Task: estimate the PBEsol result for Sb₄Te₄SeS₃ (P1).
Answer: average distance from S to its 3 nearest neighbors 2.672 Å

Task: estimate the PET-MAD-S 1.6+D3(BJ) (machine-learned potential) result for Zn₂GeSeS₃ (Cm) (remark: without LO-TO splitting).
Answer: highest Γ-point phonon frequency 374 cm⁻¹